Computed values

a vacuum-separated Hf0.5Zr0.5O2 (101) slab containing 5 cation planes and constructed from the tetragonal structure (space group P42/nmc) (indices in the a, b, c = 3.6, 3.6, 5.2 Å setting, Hf/Zr alternating plane by plane, after adsorption of 5 H2O per side per 45 Å² cell) was studied in r2SCAN+rVV10 (remark: not checked against measurements; it may have no barrier to the lower form; only metastable), where its energy relative to the bulk monoclinic (P21/c) phase and free H2O at 0 K equals -63.1 meV per cation and its energy above the lowest structure found for this film equals 15 meV per cation.